According to LC-ωPBE + transition-state theory with a kT/h prefactor, a three-coordinate Ge site (all three neighbors Si) close to the interface in SiO2-covered unstrained Si0.75Ge0.25(001) (0.5 Å into the Si0.75Ge0.25 from interface 2, total charge 0, reaction: Ge• + H2O → Ge-OH + H) (remark: one path at one site in one model; the released atom ends up bonded, not free; the products have a lower arrangement; not checked against measurements) has a log10 of the ZPE-corrected reverse rate constant in s⁻¹ at 125 °C of 5.0 and a log10 of the ZPE-corrected reverse rate constant in s⁻¹ at 400 °C of 8.5.